DFT results

akimotoite (MgSiO3) (space group R-3), Ir substituting for Si, 1 in 14 | BLYP (remark: doubtful: it includes the strain energy of another functional's geometry) | energy of substitution 6.35 eV
ordered CdSe0.75Te0.25 (space group Pc), Sb_{Se} defect (site 1 of 3), 1-in-12 replacement | PBEsol | energy of substitution 2.09 eV
Sc2Zr2BiAs (space group I4mm), Pb substituting for Bi, 1 in 5 | r²SCAN | energy of substitution 0.39 eV
Rh3Y2Ge (space group R-3m), Ca_{Y} defect, 1-in-8 replacement | WC (remark: doubtful: it includes the strain energy of another functional's geometry) | energy of substitution 0.64 eV
D03 Fe3Ga (space group Fm-3m), Pb substituting for Ga, 1 in 8 | PBEsol | energy of substitution 2.42 eV
cubic diamond (carbon), P_{C} defect, 1-in-32 replacement | PBEsol | energy of substitution 6.03 eV
Ni2CoMn (space group P4/mmm), vanadium incorporated on the manganese sublattice, 1-in-8 replacement | PET-OMat-S (machine-learned potential) | energy of substitution -0.67 eV
TaW3S4Se4 (space group Cm), Cl substituting for Se (site 4 of 4), 1 in 8 | r2SCAN+D3(BJ) | energy of substitution -1.00 eV
Sr2Ru2As2N (space group C2/m), P substituting for As, 1 in 8 | r²SCAN | energy of substitution -0.37 eV
Zr2WTi2C5 (space group R3m), B substituting for C (next to 3 Ti and 3 W), 1 in 20 | PBEsol | energy of substitution -0.13 eV
ZrRuNiIn (space group F-43m), V substituting for Zr, 1 in 8 | r2SCAN+SOC | energy of substitution 1.38 eV
PtCo4Mn3 (space group P-4m2), Ru_{Co} defect (site 2 of 3), 1-in-16 replacement | PBEsol (remark: doubtful) | energy of substitution -0.02 eV